[RPBE ΔSCF on r2SCAN+rVV10 geometries] adsorbate-free W (110) facet, surface W atom (bonded to 2 H and 10 W, and to S of the adsorbate; 0.1 Å above the adsorbate-free surface's top heavy atom) beside reacted H2S (split into S (on W) and 2 × H (on W)), adsorbed at an areal density of 0.88/nm² (remark: its lab check passed, but had no case like this; other products may be lower): binding energy E_b of the tungsten 4f7/2 level with respect to the Fermi energy after calibration to one experimental line = 31.49 eV, W 4f7/2 core-level shift with respect to the substrate line = 0.09 eV
[r2SCAN ΔSCF on r2SCAN+rVV10 geometries] O-covered Ir(111) (0.25 ML, fcc sites, 2×2), W atom (in Cl5W; bonded to 5 Cl, and to O of the surface) of reacted WCl6 (split into Cl5W (on Ir and O) and Cl (on Ir)), adsorbed at an areal density of 0.98/nm² (remark: its lab check passed, but had no case like this; its calibration, in a metal, may not carry over; other products may be lower; less sure for a transition metal in a compound): binding energy E_b of the tungsten 4f7/2 level with respect to the Fermi energy after calibration to one experimental line = 33.27 eV
[PBEsol ΔSCF on r2SCAN geometries] metal-insulator-metal stack (monoclinic HfO2(010), W(110) electrodes, O excess of 5.6 atoms/nm²), W atom (bonded to 2 O at 2.11 to 2.18 Å and 7 W at 2.64 to 3.23 Å; in the electrode's outer plane) in a stack (remark: atoms' shifts narrowly missed their lab check; one small model of the interface): binding energy of the tungsten 4f7/2 core level from the Fermi energy, calibrated using one experimental line = 31.36 eV, W 4f CLS vs. mean BE inside the electrode = 0.22 eV, initial-state shift ΔE_B of the W 4f level relative to its mean in the interior of the electrode = 0.40 eV, screening part of the W 4f XPS chemical shift, measured from the mean peak position inside the electrode = -0.18 eV
[HSE06 ΔSCF on r2SCAN+rVV10 geometries] bare monoclinic-phase WO3 (001) substrate, surface W atom (bonded to 6 O; 1.7 Å below the surface's top heavy atom; one of 4 alike) (remark: its lab check passed, but had no case like this; its calibration, in a metal, may not carry over; less sure, as electrons probably drifted into a level that the hole pulls down; functionals disagree widely; less sure for a transition metal in a compound): W 4f7/2 BE (vs. E_vac, one-point calibration to experiment) = 42.41 eV
[LAK ΔSCF on r2SCAN geometries] metal–insulator–metal stack of o-Hf0.5Zr0.5O2 with W(001) as both electrodes, W atom (bonded to 1 O at 2.17 Å and 8 W at 2.66 to 3.34 Å; in the electrode's outer plane that the polarization points towards) in a stack (remark: atoms' shifts narrowly missed their lab check; one small model of the interface): binding energy of the tungsten 4f7/2 core level from the Fermi energy, calibrated using one experimental line = 30.70 eV, W 4f CLS vs. mean BE inside the electrode = -0.31 eV
[RPBE ΔSCF on r2SCAN+rVV10 geometries] adsorbate-free Rh (111) facet, W atom (bonded to 6 F, and to Rh of the surface) of intact adsorbed WF6, adsorbed at an areal density of 1.01/nm² (remark: its lab check passed, but had no case like this; its calibration, in a metal, may not carry over; less sure for a transition metal in a compound): binding energy E_b of the tungsten 4f7/2 level with respect to the Fermi energy after calibration to one experimental line = 34.14 eV
[RPBE ΔSCF on r2SCAN+rVV10 geometries] bare Ru(0001), W atom (in Cl3W; bonded to 3 Cl, and to 4 Ru of the surface) of the adsorbed product of the step WCl4* → WCl3* + Cl* (earlier: WCl5 dissociates at its bond to Cl), coverage 0.99 per nm² (remark: its lab check passed, but had no case like this; its calibration, in a metal, may not carry over; the product may have lower forms; less sure for a transition metal in a compound): binding energy E_b of the tungsten 4f7/2 level with respect to the Fermi energy after calibration to one experimental line = 31.95 eV
[r2SCAN ΔSCF] metal-insulator-metal stack (amorphous Al2O3, W(110) electrodes, O excess of 6.2 atoms/nm²), W atom (bonded to 2 O at 2.15 to 2.18 Å and 9 W at 2.63 to 3.14 Å; in the electrode's outer plane) in a stack (remark: atoms' shifts narrowly missed their lab check; one small model of the interface; the stack has a lower, rebuilt form): binding energy of the tungsten 4f7/2 core level from the Fermi energy, calibrated using one experimental line = 31.23 eV, W 4f CLS vs. mean BE inside the electrode = 0.11 eV
[r2SCAN ΔSCF] metal-insulator-metal stack (amorphous SiO2, W(110) electrodes, O excess of 1.8 atoms/nm²), W atom (bonded to 10 W at 2.59 to 3.21 Å; in the electrode's outer plane) in a stack (remark: atoms' shifts narrowly missed their lab check; one small model of the interface; the stack has a lower, rebuilt form): binding energy of the tungsten 4f7/2 core level from the Fermi energy, calibrated using one experimental line = 30.66 eV, W 4f CLS vs. mean BE inside the electrode = -0.44 eV
[PBEsol ΔSCF on r2SCAN+rVV10 geometries] bare CoSi2(111), ending in a Si-Co-Si trilayer, W atom (bonded to 6 C, and to Si of the surface) of intact adsorbed W(CO)6, coverage 0.91 per nm² (remark: its lab check passed, but had no case like this; partly dissociated, with a bond stretched by over 18%; its calibration, in a metal, may not carry over; at best metastable, as a reacted form is lower; less sure for a transition metal in a compound): binding energy E_b of the tungsten 4f7/2 level with respect to the Fermi energy after calibration to one experimental line = 31.39 eV
[HSE06 ΔSCF on r2SCAN+rVV10 geometries] silanol-terminated SiO2 (α-cristobalite, (101) face) with 4.9 single ≡Si–OH sites per nm², W atom (in F5W; bonded to 5 F, and to O of the surface) of the adsorbed product of the step O-H* + WF6 → O-WF5* + HF, adsorbed at an areal density of 0.61/nm² (remark: its lab check passed, but had no case like this; its calibration, in a metal, may not carry over; the product may have lower forms; less sure, as electrons probably drifted into a level that the hole pulls down; functionals disagree widely; less sure for a transition metal in a compound): BE(W 4f7/2) relative to E_vac of the surface prior to adsorption (single-line experimental calibration) = 44.94 eV